Computed values

1. wurtzite GaN with Zn on 12.5% of the cation sites and compensating vacancies on 4.17% of the N sites, stress-free, one quasi-random Ga42Zn6N46 cell: HSE06 (remark: not checked against measurements) unit-cell edge length a 3.207 Å, lattice constant c 5.210 Å
2. the aqueous reaction HF + SiH2(OH)(SiH3) → SiH2F(OH) + SiH4, undissociated molecules at 1 mol/L in pure water, no explicit solvent: LC-ωPBE-D3(BJ)/SMD//B3LYP-D4 (remark: checked against only a few measurements; the continuum hydrates HF too weakly) free-energy change ΔG from reactants to products at 25 °C -138.0 kJ mol⁻¹
3. monoclinic HfO₂, tin–oxygen defect pair (Sn_Hf–Oᵢ), charge 0, at a 3-fold site of O, C1 symmetry, local vibrational mode: the only one, mainly a stretch of O-O: r²SCAN (remark: its lab check passed, but had no case like this) harmonic frequency ω 909 cm^-1, harmonic LVM frequency with the defect's ¹⁶O replaced by ¹⁸O 883 cm^-1, harmonic wavenumber ν̃ with oxygen-18 substituted for one oxygen-16 atom at a distance of 1.48 Å from the defect's oxygen 884 cm^-1
4. polar orthorhombic (Pca21) Hf₀.₅Zr₀.₅O₂ with La on 6.25% of the cation sites and compensating vacancies on 1.56% of the O sites, (001) film at +2% biaxial strain, one quasi-random Hf15Zr15La2O63 cell, uniform polarization reversal with oxygen crossing the cation planes, through Pbcm: r²SCAN (remark: not checked against measurements) energy barrier for polarization reversal 162.9 meV per formula unit, energy difference between the reversed and initial states at fixed dopant positions 8.0 meV per formula unit, switched charge density along c divided by two (Ps) 71.2 μC/cm²